Calculated properties

I substituting for S in demicheleite-(Br) (BiSBr) (on 1 of 8 sublattice sites) was studied in PBE+D3(BJ), where its substitution energy E_sub equals 1.03 eV.
the aragonite-type PbCO3 (010) surface (film thickness 7.7 Å) was studied in HSE06@PBE, where its conduction band minimum below the vacuum level equals 2.81 eV.
Within r2SCAN, the (11-20) surface of CuZnSTe (space group R3m) (5.7 Å film) is found to have an average nearest-neighbor distance ⟨dNN⟩ of 2.308 Å, a distance between the top and bottom atomic planes of the slab of 4.191 Å and a separation of the closest pair of atoms of 2.178 Å.
Within PBEsol, a (11-20) slab of Co-Pd compound CoPd (space group P-6m2, no. 187) (film thickness 6.6 Å) is found to have an electron work function of 4.67 eV.